First-principles data

| Compound | Space group | Case | Theory | Remark | Net moment [μB per atom] |
|---|---|---|---|---|---|
| Ba2MnP2O8 | C2/m | +1.6% biaxial strain in the (001) plane, other dimensions held | r2SCAN | - | 0.38 |
| Co3Pb | Cmcm, orthorhombic | - | HSE06 | - | 1.31 |
| wurtzite manganese telluride | - | - | LAK | not the ground state | 2.50 |
| Ba2CoLiN | P4/mmm, tetragonal | using the Ba2CoAgN cell parameters | BEEF-vdW | - | 0.00 |
| L21 TiFe2Si | - | using the TiFe2Ge cell parameters | SCAN | - | 0.00 |
| Rh2CoPb | I4/mmm, tetragonal | [001], [100] shear strain component = +3% | r2SCAN | - | 0.62 |
| TiMnFePt | Pmmm, orthorhombic | -2.4% strain applied along the [001] axis | MVS | doubtful | 1.21 |
| SmSeF | P4/nmm, tetragonal | using the SmSF cell parameters | r2SCAN | - | 1.68 |
| GdS2 | P21/c | - | PBEsol | - | 2.33 |
| V3As2 | P4/m | - | TM | - | 0.16 |
| CrIr7 | Fm-3m, cubic | ε_biax = +3% in the (111) plane, all other strains zero | HSE06 | - | 0.17 |
| VMo4S4Se6 | P3m1, trigonal | - | MGGAC | - | 0.07 |
| Fe3Pt12Al | P4/mmm, tetragonal | - | HISS | not the ground state | 1.07 |
| Ag2CrS2F | P-3m1, trigonal | parallel (FM) spin order | LDA+U | - | 0.50 |
| Fe6InSb | P4/mmm, tetragonal | +1.2% (001) biaxial strain | HSE12 | - | 2.25 |
| RhCo2Ni8 | C2/m, monoclinic | -2.4% (010) biaxial strain | PBEsol | - | 0.84 |
| ScBi3V2O9 | C2/m, monoclinic | - | HSE06 | - | 0.13 |
| ZrNi7 | P-6m2, hexagonal | using the NbNi7 cell parameters | r2SCAN | - | 0.26 |
| CdCr2VO6 | R3, rhombohedral | +1% strain applied along the [11-20] axis | HSE06 | - | 0.70 |
| Ba2FeTaO6 (barium iron tantalate) | P4/mmm, tetragonal | - | r2SCAN+SOC | not the ground state | 0.47 |
| α-Sr2VO4 | - | ε_biax = +1.5% in the (001) plane, all other strains zero | PBEsol | - | 0.12 |
| CrCo3 | Pmmm | - | PBEsol+SOC | - | 0.45 |
| YCrFeCoC | Pmmm, orthorhombic | - | LDA | - | 0.30 |
| Cs2MnF4 (cesium tetrafluoromanganate(II)) | I4/mmm, tetragonal | - | LDA | not the ground state | 0.71 |
| SrV10O15 | Cmce | +2% uniaxial strain along [010] | r2SCAN | doubtful | 0.20 |
| Co2PdGeSi2 | P4/mmm, tetragonal | 3 GPa | r2SCAN | - | 0.25 |
| MoSbF6 | P-3, trigonal | - | HSE06 | not the ground state; doubtful: the cells may be in different spin or electronic states, so their differences needn't come from the stated change | 0.29 |
| UNiP2 | P4/nmm, tetragonal | - | PBEsol+SOC | - | 0.22 |
| CoNiCu | P3m1, trigonal | - | rSCAN | - | 0.83 |
| Ti3Co3Ge2Si | P-62m, hexagonal | -3% strain applied along the [11-20] axis | AM05 | - | 0.00 |
| LaIrCoO6 | P312, trigonal | 8 GPa | PBEsol | - | 0.27 |
| Mn5Fe4Rh | P4/mmm, tetragonal | - | optPBE-vdW | - | 1.64 |